- GdAlWO6 (#33): DFT-HSE06 largest local moment 6.89 Bohr magnetons, magnetic polarization J 0.00 T, energy advantage of parallel spin alignment over the best alternative arrangement -1 meV per magnetic atom
- TlCu2PtO4 (#139): r²SCAN+rVV10 heat of formation -0.75 eV atom⁻¹
- CaY2Pt (#62): DFT-PBE heat of formation -0.64 eV atom⁻¹
- TlPbLaSe6 (#97): DFT-r2SCAN volume per atom 28.5 A^3/atom
- Ba2NdFeO5 (#46): r²SCAN+U (remark: 4f moments left out) net spin moment 0.00 μB per atom
- CsSrCrUO6 (#216): DFT-r2SCAN net spin moment 0.00 μB per atom
- Mg2SnSiP4 (I-42m): r²SCANh calculated energy band gap 1.46 eV
- Na2CuF4 (P21/c): r²SCAN+rVV10 largest local moment 0.77 Bohr magnetons, magnetic polarization J 0.14 T, energy advantage of parallel spin alignment over the best alternative arrangement 0.0 meV per magnetic atom